Experiment gives SnO2 (P42/mnm) a formation enthalpy of -577.63 kJ/mol (tetragonal, 298 K). LDA gives rutile SnO2 (P42/mnm) (remark: doubtful: it includes the strain energy of another functional's geometry) a formation energy per atom of -1.9 eV atom⁻¹.